Simulation summary

DFT-PBE run on C54 titanium digermanide (Fddd), (100) face, 7.6 Å film finished: work function = 4.15 eV
SevenNet-0+D3(BJ) (machine-learned potential) run on Ga4Se3S (P3m1), Se(S)^{0} center (site 1 of 2), 48-atom cell, from the pure elements finished: E_form = 0.22 eV
DFT-PBE run on L11 CoPt, (11-20) face, 8.1 Å film finished: electronic density of states near the Fermi level (within about 0.2 eV) = 1.256 states/eV per atom, spin polarization P close to the Fermi level = -74.99 %, highest spin moment of any atom = 2.067 μ_B
DFT (LDA) run on Mn2SeTe (P4mm), ultrathin sheet, 3 layers finished: net magnetic moment μ = 0.72 μB per atom
DFT-PBEsol run on Ir4Ni4Ge3Si5 (Pm) finished: formation enthalpy = -0.55 eV atom⁻¹
HSE06@PBE run on In3P2As (I-4m2), (100) face, 6.3 Å film finished: calculated min. direct gap = 1.656 eV
DFT-PBEsol run on Ta2NbC3 (I4/mmm), (001) surface, 20.0 Å film finished: mean nearest-neighbor separation = 2.181 angstrom, vertical distance between the film's topmost and bottommost nuclei = 17.93 angstrom, minimum distance between any two atoms = 2.069 angstrom
HSE06@PBE run on BaSrO4 (Pmn21), (100) face, 5.1 Å film finished: electron affinity = 0.84 eV
DFT-PBE run on ScZr (P3m1), V(Zr)^{0} center (site 5 of 5), 40-atom cell finished: average outward relaxation of the first-neighbor shell around the defect = -0.044 angstrom, maximum host-atom displacement = 0.154 angstrom
hybrid DFT (HSE06) run on ScAlN2 (Pna21), (010) face, 13.7 Å film finished: calculated min. direct gap = 3.670 eV
MS2 run on HfTaNbC3 (Imm2), V(Ta)^{0} center, 30-atom cell finished: electronic density of states near the Fermi level (within about 0.4 eV) = 0.247 states/eV per atom
HSE06@PBE run on Zn3SeTe2 (P3m1), (11-20) surface, 8.5 Å film finished: electron affinity = 3.31 eV